compound  functional  length of the breaking C-N bond in the transition state [Å]  imaginary frequency of the transition state (magnitude, rigid slab) [1/cm]  Q_ads^TS (Bader, net) [e]  zero-point energy correction to the forward activation energy [eV]
elementary step CH₃NH₂* + * → CH₃* + NH₂* on Pt(111)  rev-vdW-DF2  2.14  663  0.07  -0.22
CH₃NH* dissociating to CH₃* + NH* on Al/Cu-terminated η2 CuAl(001) in the b < c < a axis convention  rev-vdW-DF2  2.26  476  -1.37  -0.17